First-principles data

one Ag solute atom at a substitutional site 1.7 Å under the FM Ni(100) surface
functional: rev-vdW-DF2
Ag z-coordinate relative to the top atoms of the clean slab (positive towards vacuum): -1.63 Å
Ag displacement from the ideal lattice site: 0.06 Å
nearest Ag–Ni separation: 2.51 Å
AIM atomic charge q_Ag: -0.14 e
ΔM_slab: -0.9 Bohr magnetons
greatest distance moved by a host atom: 0.15 Å